C₄H₉N₇ [No. 11], under an applied pressure of 8 GPa / HSE06+D3(BJ) / computed E_g: 5.7 eV
Ti₅Cu₆Al [No. 71] / r2SCAN / d_max from Ti to its first coordination shell: 3.229 angstrom
YScCTe [No. 186], fixed YScCSe cell / PET-OMAD-S (machine-learned potential) / bulk elastic modulus: 140 GPa
Cs₂Cd₂PBi [No. 99] / TM / heat of formation: -0.3 eV per atom
Ag2Zn2AlGaTe6 [P1] / r2SCAN / polycrystalline shear modulus in the Voigt-Reuss-Hill approximation: 19.54 GPa / aggregate Young's modulus Y (VRH): 51.52 GPa / ν_VRH: 0.318 / polycrystalline longitudinal elastic wave velocity v_l: 3.627 km s⁻¹ / shear sound speed (polycrystalline): 1.873 km s⁻¹
PtNi₂Sn₄ [No. 166] / r2SCAN / volume: 19 Å³ per atom
Ru₃AlCo₃ [No. 160] / PBEsol+DMFT (remark: not the ground state) / largest long-lived d-shell local moment in the paramagnetic state: 0.767 μ_B / max. instantaneous d moment: 1.648 μ_B / quasiparticle mass enhancement: 1.811
In2AlPAs2 [Imm2] / PET-OMat-S (machine-learned potential) / bulk elastic modulus: 57 GPa